crystal & space group & theory & result \\
\hline
Hg$_2$GeS$_4$ & I-42m & hybrid DFT (HSE06) & E$_{form}$ -0.32 eV/atom \\
MgBe2Te3 & Cmc21 & r²SCAN+rVV10 & K$_0$ 52 GPa \\